Calculated properties

crystal; symmetry; case; functional; remark; ideal strength under isotropic triaxial tension (first maximum of the Cauchy stress) [GPa]; nominal mean linear strain at the stress peak [%]; theoretical strength σth as a fraction of the triaxial elastic modulus 3B
zirconium(III) nitride; Fm-3m; in hydrostatic tension; r2SCAN meta-GGA; "not checked against measurements; in r2SCAN an instability sets in before the peak"; 44.3; 16; 0.056